With r2SCAN on rescaled PBEsol geometries, we obtain for a freestanding 0.42-nm-thick (100)-oriented thin film of AlCo (Pm-3m) (3 atomic planes thick, aluminum outermost on each side) (remark: this method missed its lab check on elements' work functions) a Φ of 3.69 eV.
With rev-vdW-DF2, we obtain for an adsorbed layer of CH3C on Si-terminated TaSi2(10-12) (supercell area of 1.53 nm²) a work function of the adsorbate-covered surface at 0.7 per nm² of 4.81 eV, a Bader net charge per adsorbed species (mean) at 0.7/nm² of -1.65 e, a work function of the adsorbate-covered surface at 2.6 per nm² of 4.50 eV, a Bader net charge per adsorbed species (mean) at 2.6/nm² of -1.53 e, a work function of the adsorbate-covered surface at 3.9 per nm² of 4.28 eV and a Bader net charge per adsorbed species (mean) at 3.9/nm² of -1.55 e.
With rev-vdW-DF2, we obtain for an atomic Cl adlayer on Si-terminated HfSi(210) (b < c < a) (supercell area of 1.07 nm²) (remark: at best metastable in rev-vdW-DF2) a work function of the adsorbate-covered surface at 11.2 per nm² of 5.70 eV, a Bader net charge per adsorbed species (mean) at 11.2/nm² of -0.60 e, a work function of the adsorbate-covered surface at 12.2 per nm² of 5.52 eV and a Bader net charge per adsorbed species (mean) at 12.2/nm² of -0.60 e.
With rev-vdW-DF2, we obtain for an adsorbed layer of OH on Al-terminated RuAl(100) (supercell area of 1.07 nm²) (remark: the surface itself rearranges) a work function of the adsorbate-covered surface at 9.3 per nm² of 4.57 eV, a Bader net charge per adsorbed species (mean) at 9.3/nm² of -0.87 e, a work function of the adsorbate-covered surface at 11.2 per nm² of 4.40 eV, a Bader net charge per adsorbed species (mean) at 11.2/nm² of -0.87 e, a work function of the adsorbate-covered surface at 13.0 per nm² of 3.80 eV and a Bader net charge per adsorbed species (mean) at 13.0/nm² of -0.87 e.